Calculated properties

[SevenNet-l3i5 (machine-learned potential)] Cs2SbOF5 (I4mm): ΔEf = -2.50 eV per atom